Calculated properties

## Tl3Np2ZrS6 (C2/m)
r2SCAN+rVV10 results
shortest Zr–S bond length: 2.62 Å
shortest Np–S bond length: 2.80 Å
shortest Tl–S bond length: 3.16 Å